{"formula": "CsLiSO4 (cesium lithium sulfate)", "sg": "Pnma", "xc": "HSE06+D3", "ΔHf [eV per atom]": -2.07}
{"formula": "Mg2Pb", "sg": "Fm-3m", "case": "on the r2SCAN structure", "xc": "HSE06 with spin-orbit coupling", "theoretical band-gap energy [eV]": 0.00}